## Heusler MnNi2Sb (110) [Fm-3m], t_film = 4.2 Å
r2SCAN meta-GGA results
remark: doubtful: it includes the strain energy of another functional's geometry
γ_surf: 0.98 J/m2

## Ca2NH (10-10) [P-3m1], t_film = 9.0 Å
DFT-LDA results
remark: doubtful: it includes the strain energy of another functional's geometry
γ_surf: 0.90 J/m2

## wurtzite GaAs (11-20) [P63mc], t_film = 10.0 Å
GGA-PBEsol results
γ_surf: 0.61 J/m2
observed: GaAs (F-43m): surface energy 0.87 J/m² ((110) face, fracture energy, fracture experiments)

## CoPdAs (001) [Pnma], t_film = 10.4 Å
GGA-PBE results
γ_surf: 1.29 J/m2

## TaNbC2 (10-10) [P-3m1], t_film = 8.1 Å
GGA-PBEsol results
γ_surf: 2.26 J/m2

## Al2PAs (010) [Cm], t_film = 6.0 Å
SevenNet-0 (machine-learned potential) results
γ_surf: 0.71 J/m2

## SnGeO4 (001) [I41/a], t_film = 8.2 Å
GGA-PBE results
γ_surf: 0.56 J/m2

## Ga2Al2Sb3As [R3m], (11-20) surface, 10.8 Å film
r2SCAN+D4 results
remark: doubtful: it includes the strain energy of another functional's geometry
γ_surf: 0.67 J/m2

## Na2ClBr (11-20) [R-3m], t_film = 15.9 Å
DFT-LDA results
γ_surf: 0.39 J/m2

## FeB-type TiSi (001), t_film = 5.0 Å
GGA-PBE results
γ_surf: 2.37 J/m2

## beta-Ge3N4 (0001) [P63/m], t_film = 7.8 Å
rev-vdW-DF2 results
remark: doubtful: it includes the strain energy of another functional's geometry
γ_surf: 2.16 J/m2

## AgAl (10-10) [P-3m1], t_film = 7.7 Å
r2SCAN meta-GGA results
remark: doubtful: it includes the strain energy of another functional's geometry
γ_surf: 0.71 J/m2

## Sm (0001) [R-3m], t_film = 6.1 Å
GGA-PBE results
γ_surf: 0.57 J/m2

## Th2Al (101) [I4/mcm], t_film = 13.5 Å
r2SCAN meta-GGA results
γ_surf: 1.30 J/m2

## In3PAs2 (110) [C2221], t_film = 17.1 Å
DFT-LDA results
remark: doubtful: it includes the strain energy of another functional's geometry
γ_surf: 0.90 J/m2

## CrAu4 (110) [I4/m], t_film = 4.6 Å
RPBE results
γ_surf: 1.06 J/m2

## face-centered cubic In (110), t_film = 9.8 Å
GGA-PBE results
remark: doubtful: it includes the strain energy of another functional's geometry
γ_surf: 0.36 J/m2
observed: In (I4/mmm): mean surface energy 0.63 J/m² (generally measured just below the melting point)

## InP (10-10) [P63/mmc], t_film = 13.4 Å
DFT-LDA results
remark: doubtful: it includes the strain energy of another functional's geometry
γ_surf: 0.81 J/m2
observed: InP (F-43m): surface energy 0.86 J/m² ((110) face, fracture surface energy)

## CoNiGeSi [Pmn21], (010) surface, 15.8 Å film
GGA-PBEsol results
γ_surf: 2.44 J/m2

## GaAl2As3 [I-4m2], (100) surface, 6.0 Å film
r2SCAN+D3(BJ) results
remark: doubtful: it includes the strain energy of another functional's geometry
γ_surf: 1.00 J/m2

## V2Al5 (100) [P4/mbm], t_film = 4.5 Å
GGA-PBE results
remark: doubtful: it includes the strain energy of another functional's geometry
γ_surf: 2.06 J/m2

## CSi3 [R3m], (11-20) surface, 10.0 Å film
PET-OMAD-S (machine-learned potential) results
γ_surf: 0.92 J/m2

## 1T-IrTe2 (10-10), t_film = 10.2 Å
optB88-vdW results
γ_surf: 0.91 J/m2

## zinc-blende CdSe [F-43m], (110) surface, 10.9 Å film
GGA-PBE results
γ_surf: 0.28 J/m2